Calculated properties

Crystal, Space group, Theory, "Near-Fermi-level density of states (DOS, window half-width ≈ 0.4 eV) [states/eV per atom]"
monoclinic PdSnTeSe3, "P21, no. 4", MS-B86bl, 0.260